Computed values

* rhombohedral BiAlO3 (R3c), started as P1: MACE-MPA-0 (machine-learned potential) V/N 11.6 Å3/atom